{"formula": "tungsten tin sulfide WSnS4", "sg": "Pmma", "case": "uniaxial [010] strain of +0.5%", "xc": "r2SCAN+rVV10", "remark": "doubtful: it relaxed to a cell whose proportions differ from the given one's by over 8%", "cell volume per atom [Å³/atom]": 21.3}
{"formula": "VTaSi2", "sg": "Pmmm", "xc": "LAK", "cell volume per atom [Å³/atom]": 14.5}